| formula | symmetry | functional | theoretical min. direct gap [eV] |
|---|---|---|---|
| Y2ZnPtO6 | C2/m | TASK | 2.527 |